Simulation summary

A Ba substitutional on Cd in CdMg3Te4 [P-43m] (ordered phase of the alloy) was studied in DD-RSH-CAM (remark: this charge state isn't settled), where its nearest-neighbour Ba–Te distance, charge state +2 equals 3.34 Å, its off-centre displacement of the Ba atom at charge +2 equals 0.88 Å, its nearest-neighbour Ba–Te distance, charge state +1 equals 3.27 Å, its off-centre displacement of the Ba atom at charge +1 equals 0.79 Å, its nearest-neighbour Ba–Te distance, charge state 0 equals 3.25 Å and its off-centre displacement of the Ba atom at charge 0 equals 0.05 Å.